crystal & space group & case & functional & result \\
\hline
ordered Ge$_{2.5}$Si$_{0.5}$N$_{4}$ & F$\bar{4}$3m & under biaxial strain of +0.75% in the (111) plane & PBEsol & lowest q = 0 optical phonon frequency ν$_{opt}$ (minus sign if imaginary) 141.8 cm^-1; average lattice thermal conductivity at 300 K 39.80 W/(m·K); lattice contribution to the thermal conductivity normal to the c axis at 300 K 39.38 W/(m·K); κ$_{L}$ along the c axis at 300 K 40.65 W/(m·K); orientation-averaged phonon thermal conductivity at 300 K for isotopically pure material 41.82 W/(m·K) \\
MgHgZnSe$_{3}$ & P3m1 & - & r2SCAN+D4 & lowest q = 0 optical phonon frequency ν$_{opt}$ (minus sign if imaginary) 27.05 cm^-1 \\
AuLi & I4$_{1}$/amd & - & HSE06 & lowest q = 0 optical phonon frequency ν$_{opt}$ (minus sign if imaginary) 79.03 cm^-1 \\
RbAuICl & R3m & - & SevenNet-0 (machine-learned potential) & lowest q = 0 optical phonon frequency ν$_{opt}$ (minus sign if imaginary) 37.37 cm^-1 \\
Ag2CdSnS4 & I-42m & - & PBEsol & lowest q = 0 optical phonon frequency ν$_{opt}$ (minus sign if imaginary) 36.15 cm^-1; average lattice thermal conductivity at 300 K 1.259 W/(m·K); lattice contribution to the thermal conductivity normal to the c axis at 300 K 1.357 W/(m·K); κ$_{L}$ along the c axis at 300 K 1.062 W/(m·K); orientation-averaged phonon thermal conductivity at 300 K for isotopically pure material 1.265 W/(m·K) \\
Au2Al2SSe3 & C2 & - & rVV10+U & lowest q = 0 optical phonon frequency ν$_{opt}$ (minus sign if imaginary) 34.26 cm^-1 \\
ordered Si$_{0.1}$Ge$_{0.9}$ & I$\bar{4}$m2 & +1.6% axial strain in the [110] direction & Tersoff (force field) & lowest q = 0 optical phonon frequency ν$_{opt}$ (minus sign if imaginary) 80.01 cm^-1 \\
ZrPt$_{2}$S$_{2}$Se$_{4}$ & C2/m & - & rVV10 & lowest q = 0 optical phonon frequency ν$_{opt}$ (minus sign if imaginary) -66.05 cm^-1 \\